Computed values

At the ωB97X-D3(BJ) level, the product complex of the gas-phase ligand exchange BHBr2 + BH3 → BH2Br + BH2Br (singlet) shows a B-Br bond length (bond that breaks during the reaction) of 3.19 Å, a B–Br Mayer BO (bond cleaved in the reaction) of 0.05, a B-H bond length (bond that breaks during the reaction) of 2.57 Å, a B–H Mayer BO (bond cleaved in the reaction) of 0.00, a B–H distance (bond formed in the reaction) of 1.19 Å and a Mayer bond index of the B-H bond that the reaction creates of 1.00.
At the optB88-vdW//rev-vdW-DF2 level, the surface reaction CH3OH* → CH2OH* + H* on the (111) face of iridium at an initial methylcyclopentadienyl (MeCp) coverage of 1.9 nm⁻² (1.61 nm² cell) (remark: the same calculation in rev-vdW-DF2 missed its lab check on clean surfaces' barriers; it binds differently on the clean surface; the clean surface's cell may differ in width) shows a ΔEa,app (covered − clean), with gas-phase reference states of 0.18 eV.
According to hybrid DFT (HSE06), N on Ge's site next to a vacancy of Ge in diamond-cubic Ge in Fd-3m (in its lowest form at each charge) has a formation energy change ΔE_form at the VBM for defect charge -2 and a -1.5% hydrostatic change in cell volume of -249 meV, a formation energy change ΔE_form at the VBM for defect charge -2 and a +1.5% hydrostatic change in cell volume of 222 meV, a ΔEf at -2% biaxial strain in the (001) plane, lowest-energy defect orientation, q = -2, EF = E_VBM of -797 meV, a ΔEf at +2% biaxial strain in the (001) plane, lowest-energy defect orientation, q = -2, EF = E_VBM of -87 meV, a change in defect formation energy at -1% strain under uniaxial stress along [110] for charge state -2, most favorable orientation, Fermi level at the VBM of -358 meV and a change in defect formation energy at +1% strain under uniaxial stress along [110] for charge state -2, most favorable orientation, Fermi level at the VBM of -61 meV.
At the LAK on r2SCAN geometries level, a Ga atom (neighbours O at 1.87, 1.88 and 1.93 Å; nearest metal Zn at 2.83 Å; 1.86 Å from the defect) with the most spin in its sphere at an O vacancy (charge +1; the missing O was bonded to 2 Ga and 1 Zn; nearest metals Ga at 1.9 Å, Zn at 2.2 Å, Ga at 2.7 Å, Ga at 3.1 Å and Ga at 3.3 Å) in amorphous oxide of Ga and Zn in the atomic ratio 2:1 (remark: not checked against measurements; a learned potential made the glass; the isotropic part lacks core polarization; this form is never the stable one in HSE06) shows an isotropic hyperfine coupling a_iso of gallium-69 of 2989 MHz, a gallium-69 principal hyperfine value of least magnitude of 2915 MHz, a ⁶⁹Ga hyperfine tensor eigenvalue of second-largest magnitude of 2917 MHz and a principal ⁶⁹Ga hyperfine coupling constant of largest magnitude of 3134 MHz.
According to HSE06 ΔSCF on r2SCAN geometries, the Ta–Cl complex (TaMo–ClS) in 2H-MoS2 in P63/mmc, no. 194 (2H polytype, at the measured lattice, charge 0, atom: Cl with 2 Mo at 2.47 Å, 1 Ta at 2.50 Å and 5 S at 3.17 to 3.19 Å, part of the defect) (remark: such values missed their lab check, which had only other elements) has a Cl 2p core-level shift with respect to Cl_S in the +1 charge state of -0.44 eV.
At the DFT (r2SCAN) level, an O atom (bonded to 2 In, 1 Ga and 1 Zn; to 2 In and 1 Ga without the defect; 3.08 Å from the defect) at interstitial H (charge -1; as a hydroxyl; nearest metals Ga at 2.4 Å, Ga at 2.5 Å, In at 2.6 Å, Ga at 2.7 Å and In at 2.9 Å) in a-In–Ga–Zn–O with cation ratio In:Ga:Zn = 2:3:1 (remark: not checked against measurements; a learned potential made the glass; it may ionize in a larger cell; metals trap two of the electrons, and in HSE06 such forms are almost never as stable as charge +1; without the cell's charged background, about 0.2 eV higher per unit of positive charge; with the core hole its sign may differ) shows an initial-state O 1s core-level binding energy shift relative to the O average in the defect-free film of -0.69 eV and a ΔEB(O 1s, initial state) with respect to the same site in the defect-free cell of -0.50 eV.
According to PBE0-D3(BJ)/SMD//B3LYP-D4, the solution-phase reaction HBr + Cd(OH)(TeH)(H2O)2 → CdBr(OH)(H2O)2 + TeH2 (solvent: water) (undissociated molecules at 1 mol/L in pure water, no explicit solvent) (remark: checked against only a few measurements) has a reaction Gibbs energy ΔrG at 25 °C of -28.5 kJ/mol.
At the DFT (r2SCAN) level, vanadium (V, which isn't a vacancy) on Si's site next to interstitial H in 4H-SiC in P63mc (on the quasi-cubic site of Si, net spin 0 μB at charge +2 and 1 μB at charge +1) (remark: such energies were too low in their lab check) shows a vertical emission energy for recombination of a conduction band electron with the defect in charge state +2 of 1.65 eV, a vertical electron photoionization energy of the defect in charge state +1 of 2.53 eV, an Eem^vert (h⁺ capture, initial q = +1) of 0.08 eV and a vertical valence-band-to-defect transition energy, initial charge +2 of 0.96 eV.
According to DFT (r2SCAN), an O atom (bonded to 3 In; 3.91 Å from the defect) (the higher in shift of 2 such) at interstitial H (charge -1; as a hydroxyl; nearest metals In at 2.5 Å, In at 2.6 Å, In at 2.6 Å, In at 2.8 Å and In at 2.9 Å) in amorphous oxide of In and Zn in the atomic ratio 5:1 (remark: not checked against measurements; a learned potential made the glass; it may ionize in a larger cell; metals trap two of the electrons, and in HSE06 such forms are almost never as stable as charge +1; without the cell's charged background, about 0.2 eV higher per unit of positive charge; with the core hole its sign may differ) has an initial-state O 1s core-level binding energy shift relative to the O average in the defect-free film of -0.18 eV and a ΔEB(O 1s, initial state) with respect to the same site in the defect-free cell of 0.05 eV.
According to LC-ωPBE-D3(BJ)/SMD//B3LYP-D4, the aqueous reaction SiF2NH(SiH2NH) (ring cluster model of silicon nitride) + H3O⁺ with acid hydrolysis of the Si–N bond at SiF2-NH (3 further explicit waters, etchant at 1 mol/L, direct path with no adduct) (remark: this method missed its lab check; the change with temperature is unreliable; rough, as its top isn't a saddle; ωB97M-V's Si-N barriers are far below those from measured etch rates) has a log₁₀(k_TST/s⁻¹) per bond (80 °C, [etchant] = 1 M) of 5.1 and a log₁₀(k_TST/s⁻¹) per bond (160 °C, [etchant] = 1 M) of 5.0.
At the DFT (r2SCAN) level, Mo on Al's site in Ga3AlP4 in P-43m (an ordered alloy) shows a shortest Mo–P separation, defect charge +1 of 2.38 Å, a displacement of Mo from the lattice site in charge state +1 of 0.01 Å, a shortest Mo–P separation, defect charge 0 of 2.36 Å, a displacement of Mo from the lattice site in charge state 0 of 0.01 Å, a shortest Mo–P separation, defect charge -1 of 2.34 Å and a displacement of Mo from the lattice site in charge state -1 of 0.00 Å.
At the DFT (r2SCAN) level, a Si dangling bond (backed by two N and one O) with added O near the interface of Si4O5N2 on Si(001) (4.1 Å into the amorphous Si4O5N2 from interface 1) (remark: one site in one model; shallow levels aren't counted; a lower structure may be missing; the passivant also bonds to other atoms; its rebonding leaves an atom further out short of a bond) shows a stable charge state at the Si VBM of 0.00 e and a defect charge state with the Fermi level at the Si conduction band edge of -1 e.